DFT results

Formula & Space group & Case & Theory & Remark & Ionisation energy [eV] \\
\hline
α-Ga2O3 & - & (0001) facet, film 4.5 angstroms in thickness & HSE06@PBE & - & 7.45 \\
SnSi3 & Cmcm & (001) surface, 6.0 Å film, hydrogen-capped & PBEsol & - & 4.77 \\
SnSeS & - & sheet & r2SCAN+D3(BJ)-ATM & - & 6.48 \\
GaAlTeO6 & P-421m & (100) surface, 9.1 Å film & PBE & - & 7.77 \\
BaWO4 & I41/amd & (110) surface, 8.5 Å film & r2SCAN & - & 7.37 \\
ordered InSe0.5S0.5 & P63mc & sheet, 3 layers thick & optB88-vdW & doubtful & 6.25 \\
Sb4Se5S & - & sheet & HSE06@PBE & - & 5.51 \\
brannerite-type CdV2O6 & C2/m & (010) facet, film 3.5 angstroms in thickness & PBE & - & 7.63 \\